Simulation summary

CdZn3STe3 (space group #160) by r2SCAN => lowest Γ-point phonon frequency excluding acoustic modes (imaginary reported as negative) 49.85 cm-1
PdNiSi (space group #131) by PBEsol => lowest Γ-point phonon frequency excluding acoustic modes (imaginary reported as negative) 135.0 cm-1, phonon contribution to the basal-plane electrical resistivity at 300 K 7.858 micro-ohm cm, c-axis resistivity due to electron-phonon scattering at 300 K 5.081 micro-ohm cm, e-ph coupling constant 0.226, electron mean free path at 300 K 19.02 nm
Ti2CoAl2 (space group I4mm) by HSE06 => electronic DOS in a window of about ±0.4 eV centered on the Fermi energy 0.449 states/eV per atom
AlB4N5 (space group I-4m2) by r2SCANh => computed E_g^dir 5.038 eV